DFT results

We ran r2SCAN on Pd4 Ti2 Zn1 (I4/mmm) (slab: large) (remark: +0.87 eV on another face) and found that its ΔE(H*) − ΔE(OH*) computed with r2SCAN is 0.12 eV.